Calculated properties

At the r2SCAN+rVV10 level, Ag3Sb [Pm-3m] (remark: doubtful) shows an average v_F of 10.83 10⁵ m/s.

According to PBEsol, ZrTi3Nb2N6 [P4/mmm, tetragonal] has a volume per atom of 10.2 Å^3/atom.